With r²SCAN, we obtain for Y2NiPdAs2 in Pmc21 (remark: doubtful: the cell and its end members may not have kept one structure) a ΔE_mix vs. Pnma YPdAs and Pnma YNiAs of 16.34 meV/atom.